First-principles data

RPBE on rescaled r2SCAN geometries predicts that cleavage through a sheet of Se on Rh sites in the (111) plane of Rh (space group Fm-3m) (4.0 Se per nm² or 1 per 4 primitive cells of the plane, neutral cell, cut between atomic planes 2.19 Å apart) (remark: the same calculation in r2SCAN missed its lab check; may be of another magnetic state) has an E_seg per Se atom (bulk → relaxed cleavage surface, negative values weaken cohesion) of -1.87 eV and a relaxed (W_sep − W_sep,pure)/W_sep,pure of -31.8 %.